Mg2Cd3Se5 [I-4m2] (+1% biaxial strain in the (001) plane, other dimensions held) was studied in PBEsol (remark: without LO-TO splitting), where its ω_max(Γ) equals 302 cm-1.

Ca3PbF8 [Pm-3m] (+1.6% (001) biaxial strain, out-of-plane dimension fixed) was studied in r2SCAN (remark: without LO-TO splitting), where its ω_max(Γ) equals 383 cm-1.